We ran r²SCAN+rVV10 on SiH<sub>3</sub>Cl on clean Co(0001) (coverage 1.19 per nm², reacted: split into SiH2Cl (on Co) and H (on Co), 1 Si-H bond opened) and found that its shortest bond from adsorbate Si to surface Co is 2.21 Å and its shortest bond from adsorbate H to surface Co is 1.60 Å.

When cyclo[CH(SiH2)CHCHCHCH] adsorbed on Si-terminated CoSi2(111) is calculated with rev-vdW-DF2, the shortest bond from adsorbate Si to surface Co is 2.31 Å, the shortest bond from adsorbate Si to surface Si is 2.70 Å, the shortest bond from adsorbate C to surface Co is 2.16 Å, the shortest bond from adsorbate C to surface Si is 2.25 Å, the longest Si-H bond length within the adsorbate is 1.51 Å and the Si-C bond length within the adsorbate is 1.98 Å.